low-density amorphous InGaZnO$_4$ (4.75 g/cm³), O atom (of a hydroxyl; neighbours Ga at 1.92 Å (which has 4 O), In at 2.15 Å (5 O); H at 0.973 Å; 0.97 Å from the defect) at interstitial H (charge +1; as a hydroxyl; nearest metals Ga at 2.6 Å, In at 2.8 Å, Ga at 2.9 Å, Zn at 3.0 Å and Zn at 3.4 Å), broadened by 1 eV, energy scale aligned to the experimental peak of ZnO | LAK with a full core hole on r2SCAN geometries (remark: not checked against measurements; a learned potential made the glass) | O K-edge σ$_{abs}$ at peak 1 of 2 1.60 Mb | O K-edge XANES peak height (absolute cross section, 2nd of 2 peaks) 0.46 Mb